{"compound": "bare Ir(111) slab", "system": "surface Ir atom (bonded to 9 Ir, and to C and Mo of the adsorbate; 0.2 Å above the adsorbate-free surface's top heavy atom; one of 2 alike) beside intact adsorbed Mo(CO)6, θ = 0.98 nm⁻²", "method": "r2SCAN on r2SCAN+rVV10 geometries", "remark": "at best metastable, as a reacted form is lower", "Ir Bader charge (ground state) [e]": -0.04, "final-state Bader charge of Ir, including the core-hole charge [e]": -0.18}